Computed values

Crystal	Symmetry	System	Method	Result
ordered HfSn0.25Ge0.25Si0.5O4	P-4m2	neutral missing O atom (site 1 of 4), 24-atom supercell, elemental reference states	SevenNet-0 (machine-learned potential)	formation energy 5.91 eV
ilmenite-type ZnTiO3 (11-20) surface	-	film thickness 10.1 Å	rigid-ion Morse (force field)	surface energy 1.72 J/m²